Calculated properties

compound & system & functional & remark & segregation energy, E$_{seg}$ = E(segregated) − E(most stable site in bulk Mo) [eV] \\
\hline
oxygen interstitial in the asymmetric 61.9° (1 $\bar{5}$ 5)/($\bar{7}$ $\bar{1}$ 1) coincidence boundary (Σ17) of bcc molybdenum & site ranked 13 of 60 from the most stable by a learned potential, 0.71 solute atoms per nm² & DFT (r2SCAN) & not checked against measurements & -2.21 \\